Calculated properties

RaIn2P2 (space group P63/mmc), neutral P interstitial, 30-atom cell, from the pure elements / r2SCAN / defect formation enthalpy ΔH_f: 3.21 eV
In5GaP4Sb2 (space group P3m1), neutral vacancy on the indium sublattice (site 3 of 5), 36-atom supercell, referenced to the pure elements / mBEEF (remark: doubtful: it includes the strain energy of another functional's geometry) / defect formation enthalpy ΔH_f: 1.46 eV
magnesium rhodium bismuth oxide (Mg2RhBiO6) (space group R3), neutral vacancy on the bismuth sublattice, 40-atom supercell, referenced to the pure elements / MACE-MPA-0 (machine-learned potential) / defect formation enthalpy ΔH_f: 4.03 eV
BiIn3Sb2Te9 (space group P1), neutral Bi-on-In antisite (site 1 of 3), 30-atom cell, from the pure elements / HSE06+D3(BJ) (remark: doubtful: it includes the strain energy of another functional's geometry) / defect formation enthalpy ΔH_f: 0.18 eV
cadmium mercury zinc selenide (CdHgZnSe3) (space group P3m1), neutral selenium-on-mercury antisite (site 1 of 2), 36-atom supercell, referenced to the pure elements / HSE06 (remark: doubtful: it includes the strain energy of another functional's geometry) / defect formation enthalpy ΔH_f: 2.07 eV
Ba-Ir-Cu-Zn compound Ba4IrCuZn2 (space group P-6m2), neutral vacancy on the barium sublattice (next to 3 Ir and 3 Zn), 32-atom supercell, referenced to the pure elements / r2SCAN+SOC (remark: doubtful: it includes the strain energy of another functional's geometry) / defect formation enthalpy ΔH_f: 2.23 eV
In2AlPSb2 (space group P3m1), neutral aluminum-on-indium antisite (site 4 of 4), 48-atom supercell, referenced to the pure elements / PET-OMat-S (machine-learned potential) / defect formation enthalpy ΔH_f: -0.40 eV
TlPdF3 (space group Pm-3m), neutral Pd vacancy, 40-atom cell, from the pure elements / r2SCAN+SOC / defect formation enthalpy ΔH_f: -0.65 eV
PbGaBO4 (space group Pnma), neutral vacancy on the boron sublattice, 28-atom supercell, referenced to the pure elements / PBEsol / defect formation enthalpy ΔH_f: 10.39 eV
MgMn6P4 (space group P-6m2), neutral P vacancy (9-fold site), 33-atom cell, from the pure elements / r2SCAN / defect formation enthalpy ΔH_f: 3.81 eV
La-Sc-Ni compound LaScNi4 (space group F-43m), neutral vacancy on the lanthanum sublattice, 24-atom supercell, referenced to the pure elements / r2SCAN+rVV10 / defect formation enthalpy ΔH_f: 0.74 eV
Hf5Pt3 (space group P63/mcm), neutral Hf-on-Pt antisite, 32-atom cell, Pt-rich / PBEsol / defect formation enthalpy ΔH_f: 4.52 eV
platinum silver selenide (Pt2AgSe4) (space group P2/m), neutral vacancy on the platinum sublattice (site 2 of 3), 28-atom supercell, referenced to the pure elements / PBEsol / defect formation enthalpy ΔH_f: 1.81 eV
Ni2Ag2Cu2Al9 (space group P3m1), neutral Al vacancy (site 6 of 9), 45-atom cell, from the pure elements / PBEsol / defect formation enthalpy ΔH_f: 1.56 eV
BiSbTe3, neutral Te vacancy (next to 3 Bi and 3 Sb) in a sheet, 20-atom cell, from the pure elements / PET-OMat-S (machine-learned potential) / defect formation enthalpy ΔH_f: 1.79 eV
yttrium tin arsenide (Y10Sn3As3) (space group P-62m), neutral oxygen interstitial defect, 32-atom supercell, referenced to the pure elements / PBEsol / defect formation enthalpy ΔH_f: -5.75 eV
TaSn4Se10 (space group P-3m1), neutral Sn vacancy (site 2 of 2), 45-atom cell, from the pure elements / MACE-MPA-0 (machine-learned potential) (remark: doubtful: it includes the strain energy of another functional's geometry) / defect formation enthalpy ΔH_f: 1.98 eV
Ba4Ca3Mg (space group P4/mmm), neutral H interstitial, 32-atom cell, from the pure elements / r2SCAN (remark: doubtful: it relaxed to a cell whose proportions differ from the given one's by over 8%) / defect formation enthalpy ΔH_f: -0.67 eV
Ca-Mg-Sc compound CaMg5Sc4 (space group P4/mmm), neutral vacancy on the magnesium sublattice (site 2 of 3), 40-atom supercell, referenced to the pure elements / BEEF-vdW (remark: doubtful: it includes the strain energy of another functional's geometry) / defect formation enthalpy ΔH_f: 1.46 eV
SrYAgSTe2 (space group Cmcm), neutral silver-on-yttrium antisite, 36-atom supercell, referenced to the pure elements / HSE06 (remark: doubtful: it includes the strain energy of another functional's geometry) / defect formation enthalpy ΔH_f: 6.04 eV
cerium osmium silicide (CeOsSi3) (space group I4mm), neutral vacancy on the silicon sublattice (5-fold site), 25-atom supercell, referenced to the pure elements / HSE06 (remark: doubtful: it includes the strain energy of another functional's geometry) / defect formation enthalpy ΔH_f: 2.60 eV
copper cobalt nickel oxide (CuCoNiO4) (space group Imma), neutral vacancy on the copper sublattice, 28-atom supercell, referenced to the pure elements / r2SCAN (remark: doubtful: the reference from which the result counts may be unsound) / defect formation enthalpy ΔH_f: 1.89 eV
Ta-Cu compound Ta3Cu2 (space group I4/mmm), neutral vacancy on the tantalum sublattice (14-fold site), Cu-rich environment, 25 atoms per supercell / PET-OMat-S (machine-learned potential) / defect formation enthalpy ΔH_f: 2.62 eV
Ga7P3As4 (space group Imm2), neutral vacancy on the arsenic sublattice (site 2 of 4), 28-atom supercell, referenced to the pure elements / HSE06 (remark: doubtful: it includes the strain energy of another functional's geometry) / defect formation enthalpy ΔH_f: 3.45 eV
Cd5STe4 (space group I-4m2), neutral Te vacancy (site 2 of 2), 30-atom cell, from the pure elements / HSE06 (remark: doubtful: it includes the strain energy of another functional's geometry) / defect formation enthalpy ΔH_f: 2.95 eV
PbCdSe2 (space group R3m), neutral Cd vacancy, 28-atom cell, from the pure elements / r2SCAN+rVV10 (remark: doubtful) / defect formation enthalpy ΔH_f: 3.10 eV
La-Au-Zn compound La2Au3Zn6 (space group P31m), neutral vacancy on the zinc sublattice (8-fold site), 33-atom supercell, referenced to the pure elements / r2SCAN+D4 / defect formation enthalpy ΔH_f: 0.92 eV
Li2PdTeO6 (space group R3), neutral Pd interstitial, 40-atom cell, from the pure elements / r2SCAN / defect formation enthalpy ΔH_f: 3.37 eV
PuB2C (space group R-3m), neutral B vacancy, 24-atom cell, from the pure elements / MACE-MPA-0 (machine-learned potential) / defect formation enthalpy ΔH_f: 2.61 eV
Ru-Ir-Cu-Al compound RuIrCu2Al8 (space group C222), neutral copper-on-aluminum antisite (next to 11 Al, 2 Cu and 2 Ru), 36-atom supercell, referenced to the pure elements / r2SCAN / defect formation enthalpy ΔH_f: 1.01 eV
Mo-Pt-In compound MoPt12In3 (space group P4/mmm), neutral vacancy on the platinum sublattice (site 2 of 5), 32-atom supercell, referenced to the pure elements / r2SCAN+SOC / defect formation enthalpy ΔH_f: 1.30 eV
W2SeTe3 (space group P-3m1), neutral tungsten-on-tellurium antisite (site 1 of 3), 48-atom supercell, referenced to the pure elements / rVV10 / defect formation enthalpy ΔH_f: 4.20 eV